DFT results

At the r²SCAN level, P substituting for Te (site 1 of 2) in Hf2Se3Te (space group P3m1) (1 in 8) shows a density of states within about 0.4 eV of the Fermi level of 0.126 states/eV per atom.

At the rVV10 level, Sb substituting for S (Sb_S) (site 4 of 4) in TaS4 (space group C2/c, monoclinic) (x_Sb = 6.25%) (remark: doubtful: this method may have relaxed the cell to another structure than the given one) shows a density of states within about 0.4 eV of the Fermi level of 0.230 states/eV per atom.